- marcasite FeS2 in Pnnm: B1WC calculated bandgap energy 2.23 eV
- trigonal NaFeO6Cl in P312: HSE06 calculated bandgap energy 2.98 eV
- B4NAs2Sb in I-42m, at 0.5 GPa: r2SCAN lowest optical phonon frequency at Γ (imaginary shown as negative) 193.2 1/cm, one-third of the trace of the high-frequency dielectric tensor 10.35, direction-averaged n(0) 3.217
- hexagonal SiO2 in P6_322: HSE06+BSE binding energy E_bind of the lowest momentum-direct exciton 1.465 eV, n at 589 nm including e–h interaction 1.484 [lab value: SiO2 (quartz, P3121): refractive index = 1.55 (visible range); SiO2 (α-quartz, P3121): exciton binding energy = 0.6 eV (single crystal, approximate, absorption edge minus first exciton peak)]